Computed values

a free-standing (100) film of 4 cation layers cut from polar orthorhombic (Pca21) ZrO2, polar axis c, with 2 H2O taken up on each face per 26 Å² cell / r²SCAN+rVV10 (remark: not checked against measurements) / bulk-referenced out-of-plane strain between cation planes 1 and 2 (labeled from the surface, two-face average): 1.0 % / bulk-referenced out-of-plane strain between cation planes 2 and 3 (labeled from the surface, two-face average): 0.5 %